Calculated properties

Compound; System; Theory; Remark; Log10 of an upper bound on the high-pressure rate constant in s⁻¹ (200 °C); Log10 of an upper bound on the high-pressure rate constant in s⁻¹ (300 °C); Log10 of an upper bound on the high-pressure rate constant in s⁻¹ (400 °C)
gas-phase reaction SnI3 → SnI2 + I; -; a collision-limit estimate on PBE0-D3(BJ); not checked against measurements; 4.0; 6.1; 7.7
the gas-phase reaction In(nPr)3 → In(nPr)2 + nPr; -; a collision-limit estimate on ωB97M-V//PBE0-D3(BJ); not checked against measurements; -7.0; -2.1; 1.4
gas-phase reaction Mg(hfac)2 → Mg(hfac) + hfac; hfac: hexafluoroacetylacetonato; a collision-limit estimate on PBE0-D3(BJ); not checked against measurements; -37.5; -27.2; -19.9
the gas-phase reaction HfF4(NH3) → HfF4 + NH3; -; a collision-limit estimate on CCSD(T)//PBE0-D3(BJ); not checked against measurements; 5.8; 7.7; 9.0
gas-phase reaction ReCp(CO)2(py) → ReCp(CO)2 + pyridine; py: pyridine; a collision-limit estimate on r2SCAN-D4//PBE0-D3(BJ); not checked against measurements; -2.6; 1.2; 3.8
gas-phase reaction [Sc(SiMe3)3]2 → 2 Sc(SiMe3)3; -; a collision-limit estimate on ωB97M-V//PBE0-D3(BJ); not checked against measurements; -14.1; -7.7; -3.3
gas-phase reaction As(nPr)Cl2 → AsCl2 + nPr; -; a collision-limit estimate on r2SCAN-D4//PBE0-D3(BJ); not checked against measurements; -5.5; -1.0; 2.1
gas-phase reaction TeH(SiMe3) → TeH + SiMe3; -; a collision-limit estimate on CCSD(T)//PBE0-D3(BJ); "not checked against measurements; spin-orbit coupling is treated only roughly"; -14.3; -8.9; -5.1
the gas-phase reaction AsCl → As + Cl; -; a collision-limit estimate on ωB97M(2)//PBE0-D3(BJ); not checked against measurements; -18.7; -12.9; -8.8
gas-phase reaction SiF3(OtBu) → SiF3 + OtBu; -; a collision-limit estimate on r2SCAN-D4//PBE0-D3(BJ); not checked against measurements; -36.0; -26.3; -19.5
gas-phase reaction Cu(hfac)(CNMe) → Cu(hfac) + CNMe; CNMe: methyl isocyanide, hfac: hexafluoroacetylacetonato; a collision-limit estimate on ωB97M(2)//PBE0-D3(BJ); not checked against measurements; -6.2; -2.1; 0.7
gas-phase reaction Sb(NEtMe)3 → Sb(NEtMe)2 + NEtMe; -; a collision-limit estimate on r2SCAN-D4//PBE0-D3(BJ); not checked against measurements; -1.3; 2.6; 5.3